Task: estimate the r2SCAN+U result for monoclinic B2 Ni1 O4 (space group #15).
Answer: mass density 4.46 g/cm^3 and energy relative to the most stable decomposition products -3 meV atom⁻¹